Computed values

Within DFT (r2SCAN), MgTaPt6 in Cmmm is found to have a density of states within about 0.4 eV of the Fermi energy of 0.793 states/eV per atom, a highest Γ-point phonon frequency of the simulation cell of 271.4 cm-1 and a mixing energy relative to TaPt3 and MgPt3 in the I4/mmm structure of -2.268 meV per atom.